Computed values

* HfCr2N (#65): r2SCAN+rVV10 D(E) averaged from about 0.2 eV below to about 0.2 eV above E_F 0.816 states/eV per atom, average electron speed at the Fermi level 2.368 10⁵ m/s
* ZrSc2Ti3Sn3 (Amm2): r2SCAN+SOC D(E) averaged from about 0.2 eV below to about 0.2 eV above E_F 1.088 states/eV per atom
* Zr3PdNiCuAl3 (#174), under biaxial strain of +0.75% in the (11-20) plane: HSEsol+SOC D(E) averaged from about 0.2 eV below to about 0.2 eV above E_F 0.425 states/eV per atom
* GeSnC (#46), P = 9 GPa: PBEsol D(E) averaged from about 0.2 eV below to about 0.2 eV above E_F 0.358 states/eV per atom
* γ-Cu3Sn (Fm-3m): HSE03 D(E) averaged from about 0.2 eV below to about 0.2 eV above E_F 0.177 states/eV per atom, average electron speed at the Fermi level 14.76 10⁵ m/s
* Co8Ge (I4/mmm): r2SCAN D(E) averaged from about 0.2 eV below to about 0.2 eV above E_F 0.842 states/eV per atom, spin polarization near the Fermi level -66.25 %, maximum atom-resolved spin moment 1.760 Bohr magnetons
* Pd2Pt4Ge3 (#38), under uniaxial strain of +1% in the [010] direction: PBEsol D(E) averaged from about 0.2 eV below to about 0.2 eV above E_F 0.223 states/eV per atom, strain energy 0.433 meV per atom, σ (uniaxial, tension positive) 0.811 GPa
* Sc2RhCu (#225): r2SCAN D(E) averaged from about 0.2 eV below to about 0.2 eV above E_F 0.616 states/eV per atom, average electron speed at the Fermi level 5.651 10⁵ m/s, VRH shear modulus G 43.20 GPa, Hill-averaged Young's modulus 115.8 GPa, elastic stiffness c11 169.3 GPa, elastic stiffness c12 96.32 GPa
* Ba2Zr2N5 (#123), keeping the Ba2Zr2O5 lattice: r2SCAN D(E) averaged from about 0.2 eV below to about 0.2 eV above E_F 0.802 states/eV per atom
* PbSiGe2 (#25): TASK D(E) averaged from about 0.2 eV below to about 0.2 eV above E_F 0.029 states/eV per atom
* Y2NiPdSn (Imm2): v2-sregTM D(E) averaged from about 0.2 eV below to about 0.2 eV above E_F 0.618 states/eV per atom
* fluorite-type PbO2: HSE06 D(E) averaged from about 0.2 eV below to about 0.2 eV above E_F 0.155 states/eV per atom, average electron speed at the Fermi level 2.184 10⁵ m/s